Calculated properties

Task: estimate the r²SCAN+rVV10 with HSE06 band edges result for a V(Zn) center in Cd2ZnSe2S (Cmc21) (remark: further charges may be stable).
Answer: luminescence band width at room temperature for capture of an electron by the defect with charge -1 0.35 eV

Task: estimate the r²SCAN with HSE06 band edges result for an O(N) center in rhombohedral β-CuSCN (in equilibrium with the host's decomposition products).
Answer: formation energy E_f of the defect with charge +1 for a Fermi level at the top of the valence band 0.78 eV, formation energy E_f of the defect with charge 0 for a Fermi level at the top of the valence band 1.44 eV and formation energy E_f of the defect with charge -1 for a Fermi level at the top of the valence band 2.83 eV

Q: What does r²SCAN with HSE06 band edges give for a V(Si) center in 10H-SiC (P3m1) (1b position, fractional coordinates 1/3, 2/3, 0.1)?
A: The zero-phonon transition energy for electron capture by the q = +2 defect is 1.59 eV, the Franck–Condon relaxation energy on electron trapping by the +2 charge state is 0.34 eV, the average phonon energy for electron capture in charge state +2 is 96 meV, the lower bound on the HR factor for electron capture at charge +2 is 3.5, the classical barrier for electron capture by multiphonon emission at a center of charge +2 is 1.14 eV and the PL peak position for radiative electron capture by the +2 charge state is 1.25 eV.

Task: estimate the HSE06 result for the (100) face of C2H10AlB5N2O10 (Pc) (top layer H, then OH2, from the bulk band edges).
Answer: valence band maximum below the vacuum level 7.27 eV

Q: What does r²SCAN+rVV10 give for the (0001) surface of Ga2SeS (P-3m1) (ending in S over Ga)?
A: The cleavage energy is 16.0 meV/Å^2 and the isotropic surface stress f (tensile positive) is 0.1 N/m.

Q: What does r²SCAN give for the (010) face of enargite Cu3AsS4 (top layer CuAsS2, then Cu2S2)?
A: The surface energy per unit area is 0.34 J/m².

Task: estimate the r²SCAN result for the (001) surface of Mg5Pt4Au (P4/mmm) (ending in Au over Mg).
Answer: work function Φ 4.64 eV

Q: What does r²SCAN+rVV10 give for the (001) face of La2AlSb4 (P-4m2) (top layer a half-occupied layer of Al, then Sb)?
A: The outward displacement of the outermost Al atoms relative to the slab centre is -0.08 Å.

Task: estimate the HSE06 result for the (110) face of MgCdZn2S4 (I-42m) (top layer MgCdS2, then Zn2S2, from the bulk band edges).
Answer: E_vac − E_CBM 3.41 eV

Q: What does r²SCAN give for a V(B)^{×} center in ScB4 (P4/mbm) (4e site (0, 0, 0.2), under B-rich conditions)?
A: The E_f is 1.26 eV.

Q: What does r²SCAN with HSE06 band edges give for a Li(Ca) center in Ca2CuZn2P3 (P63/mmc)?
A: The (0/-1) acceptor level above the valence band is 0.02 eV and the (0/-1) acceptor level below the conduction band is 0.87 eV.

Q: What does r²SCAN with HSE06 band edges give for a V(Zn) center in ZnGa3ON3 (P1) (on the 1a site, fractional coordinates 0.16, 0.82, 0.25)?
A: The N_unpaired (q = -1) is 1 and the N_unpaired (q = -2) is 0.00.

Task: estimate the HSE06 result for the (11-20) face of ordered Ga0.5Al0.5F3 (R-3) (top layer 2 F, then F, from the bulk band edges).
Answer: E_vac − E_CBM 4.81 eV

Q: What does r²SCAN give for the (010) surface of Sm3InS6 (Pnnm) (ending in Sm over S and S) (remark: 4f levels left out)?
A: The E − E_VBM of occupied surface states is 0.64 eV and the isotropic surface stress f (tensile positive) is 0.3 N/m.

Q: What does DD-RSH-CAM give for an As(S) center in hexagonal GaS (remark: further charges may be stable)?
A: The (0/-1) acceptor level above the valence band is 0.87 eV and the (0/-1) acceptor level below the conduction band is 1.82 eV.

Q: What does r²SCAN give for a neutral Si vacancy in YAgSi (P-62m) (site 1a at 0 0 0, Si-rich)?
A: The unrelaxed defect formation energy is 1.73 eV and the change in net magnetisation is 0.0 Bohr magnetons.

Task: estimate the r²SCAN with HSE06 band edges result for a Sn(Bi) center in tetragonal beta-Bi2O3 (at the chemical potential limit most favorable to the defect) (remark: further charges may be stable).
Answer: formation energy E_f of the defect with charge +1 for a Fermi level at the top of the valence band -0.56 eV and formation energy E_f of the defect with charge -1 for a Fermi level at the top of the valence band 3.68 eV

Task: estimate the HSE06 result for the (Al(Sc)–N(O)) defect complex in cubic Sc2O3.
Answer: Eb for EF at midgap (positive if bound) -0.11 eV, Eb for EF at the CBM (positive if bound) -0.23 eV and Eb for neutral defects (positive if bound) 0.14 eV

Q: What does r²SCAN give for the (131) face of Y5ZrN6 (C2/m) (top layer N, then Y5ZrN4)?
A: The work function Φ is 1.88 eV.

Task: estimate the HSE06 result for a V(O) center in monoclinic HfO2 (P21/c).
Answer: (+2/+1) double donor level above the valence band 3.63 eV, (+2/+1) double donor level below the conduction band 2.05 eV, (+1/0) donor level above the valence band 4.02 eV, (+1/0) donor level below the conduction band 1.67 eV, (0/-1) acceptor level above the valence band 5.32 eV and (0/-1) acceptor level below the conduction band 0.37 eV

Task: estimate the r²SCAN+rVV10 with HSE06 band edges result for interstitial H in RbI3 (Pnma).
Answer: (+1/0) donor level above the valence band 1.08 eV, (+1/0) donor level below the conduction band 1.50 eV, (0/-1) acceptor level above the valence band 1.20 eV and (0/-1) acceptor level below the conduction band 1.39 eV

Task: estimate the r²SCAN result for the (101) face of LiPd2Tl (I4/mmm) (top layer Li, then Pd).
Answer: work function Φ 2.80 eV

Task: estimate the r²SCAN with HSE06 band edges result for a Cr(Zr) center in c-Zr3N4 (I-43d).
Answer: luminescence band width at room temperature for capture of an electron by the defect with charge 0 0.43 eV

Task: estimate the r²SCAN result for the (110) face of C15 CaAl2 (Fd-3m) (top layer a half-occupied layer of Al, then CaAl).
Answer: isotropic surface stress f (tensile positive) 0.5 N/m